Calculations on conduction electrons in β-AuSe with HSE06 with spin–orbit coupling yield a Seebeck coefficient at 300 K (doping 1e+18 per cm³) of -266 μV/K, a Seebeck coefficient at 300 K (doping 1e+19 per cm³) of -230 μV/K and a Seebeck coefficient at 300 K (doping 1e+20 per cm³) of -76 μV/K.
Calculations on conduction electrons in B12H12Rb2 in Fm-3, no. 202 with HSE06 with spin–orbit coupling yield a Seebeck coefficient at 300 K (doping 1e+18 per cm³) of -421 μV/K, a Seebeck coefficient at 300 K (doping 1e+19 per cm³) of -229 μV/K and a Seebeck coefficient at 300 K (doping 1e+20 per cm³) of -79 μV/K.
Calculations on hole carriers in LaO12Y7 in C2/c, no. 15 with r2SCAN with spin–orbit coupling (remark: The holes are so heavy that they may hop rather than move in bands, which the calculation assumes) yield a Seebeck coefficient at 300 K (doping 1e+18 per cm³) of 752 μV/K, a Seebeck coefficient at 300 K (doping 1e+19 per cm³) of 554 μV/K, a Seebeck coefficient at 300 K (doping 1e+20 per cm³) of 356 μV/K and a Seebeck coefficient at 300 K (doping 1e+21 per cm³) of 165 μV/K.
With HSE06 with spin–orbit coupling, we obtain for holes in BaGeOF4 in Pbcm a Seebeck coefficient at 300 K (doping 1e+18 per cm³) of 711 μV/K, a Seebeck coefficient at 300 K (doping 1e+19 per cm³) of 512 μV/K, a Seebeck coefficient at 300 K (doping 1e+20 per cm³) of 314 μV/K and a Seebeck coefficient at 300 K (doping 1e+21 per cm³) of 109 μV/K.
With HSE06 with spin–orbit coupling, we obtain for electrons in Cd3SiO5 in P4/nmm a Seebeck coefficient at 300 K (doping 1e+18 per cm³) of -337 μV/K, a Seebeck coefficient at 300 K (doping 1e+19 per cm³) of -155 μV/K and a Seebeck coefficient at 300 K (doping 1e+20 per cm³) of -42 μV/K.
With HSE06 with spin–orbit coupling, we obtain for hole carriers in S6SnTe2 in C2/m, no. 12 a Seebeck coefficient at 300 K (doping 1e+18 per cm³) of 658 μV/K, a Seebeck coefficient at 300 K (doping 1e+19 per cm³) of 460 μV/K, a Seebeck coefficient at 300 K (doping 1e+20 per cm³) of 262 μV/K and a Seebeck coefficient at 300 K (doping 1e+21 per cm³) of 81 μV/K.
With HSE06 with spin–orbit coupling, we obtain for conduction electrons in Ga5La3O14Pt in P321, no. 150 (remark: The electrons are so heavy that they may hop rather than move in bands, which the calculation assumes) a Seebeck coefficient at 300 K (doping 1e+18 per cm³) of -710 μV/K, a Seebeck coefficient at 300 K (doping 1e+19 per cm³) of -512 μV/K, a Seebeck coefficient at 300 K (doping 1e+20 per cm³) of -313 μV/K and a Seebeck coefficient at 300 K (doping 1e+21 per cm³) of -117 μV/K.
Calculations on conduction electrons in cubic O3SrZr with HSE06 with spin–orbit coupling yield a Seebeck coefficient at 300 K (doping 1e+18 per cm³) of -522 μV/K, a Seebeck coefficient at 300 K (doping 1e+19 per cm³) of -327 μV/K, a Seebeck coefficient at 300 K (doping 1e+20 per cm³) of -153 μV/K and a Seebeck coefficient at 300 K (doping 1e+21 per cm³) of -45 μV/K.
With HSE06 with spin–orbit coupling, we obtain for holes in NbNiTe5 in Cmcm a Seebeck coefficient at 300 K (doping 1e+18 per cm³) of 1 μV/K, a Seebeck coefficient at 300 K (doping 1e+19 per cm³) of 1 μV/K, a Seebeck coefficient at 300 K (doping 1e+20 per cm³) of 1 μV/K and a Seebeck coefficient at 300 K (doping 1e+21 per cm³) of -1 μV/K.
With r2SCAN with spin–orbit coupling, we obtain for hole carriers in O12P3TaTi in R3c, no. 161 (remark: The holes are so heavy that they may hop rather than move in bands, which the calculation assumes) a Seebeck coefficient at 300 K (doping 1e+18 per cm³) of 717 μV/K, a Seebeck coefficient at 300 K (doping 1e+19 per cm³) of 519 μV/K, a Seebeck coefficient at 300 K (doping 1e+20 per cm³) of 324 μV/K and a Seebeck coefficient at 300 K (doping 1e+21 per cm³) of 140 μV/K.
With r2SCAN with spin–orbit coupling, we obtain for conduction electrons in LaIrSi-type AsBaPt (remark: The undoped crystal's own electrons and holes change the coefficient by 10 μV/K or more up to 10²¹ per cm³ at 300 K, up to 10²¹ at 600 K and up to 10²¹ at 900 K, and the second set's often at heavier doping and lower temperature too. Those values, of which some even have their sign reversed, hang on the overlap, and on giving electrons and holes the same relaxation time. r2SCAN can close a real gap. HSE06 gives these bands no gap) a Seebeck coefficient at 300 K (doping 1e+18 per cm³) of 22 μV/K, a Seebeck coefficient at 300 K (doping 1e+19 per cm³) of 21 μV/K, a Seebeck coefficient at 300 K (doping 1e+20 per cm³) of 18 μV/K and a Seebeck coefficient at 300 K (doping 1e+21 per cm³) of -28 μV/K.
Calculations on conduction electrons in ClLiO4 in Pnma, no. 62 with HSE06 with spin–orbit coupling yield a Seebeck coefficient at 300 K (doping 1e+18 per cm³) of -460 μV/K, a Seebeck coefficient at 300 K (doping 1e+19 per cm³) of -266 μV/K, a Seebeck coefficient at 300 K (doping 1e+20 per cm³) of -101 μV/K and a Seebeck coefficient at 300 K (doping 1e+21 per cm³) of -28 μV/K.